Calculated properties

[optPBE-vdW] RuNO2F6 (space group Cmmm): maximum local spin moment = 2.077 μB
[optB86b-vdW+U] Sn3VO8 (space group Immm): maximum local spin moment = 1.038 μB
[PBEsol+SOC] SnMn2S4 (space group Cmmm): maximum local spin moment = 4.154 μB, maximum absolute m_orb over all atomic sites = 0.006 μB
[mTASK] CrK2OCl5 (space group Cm): maximum local spin moment = 1.882 μB
[LDA] IrFeRbAs2 (space group I-4m2): maximum local spin moment = 0.439 μB
[LAK] FeLiF6 (space group R-3): maximum local spin moment = 2.570 μB
[LDA] CoBa2O3 (space group Immm) (remark: doubtful): maximum local spin moment = 1.347 μB
[r²SCAN+SOC] VSnS3Se (space group P3m1): maximum local spin moment = 1.358 μB, maximum absolute m_orb over all atomic sites = 0.021 μB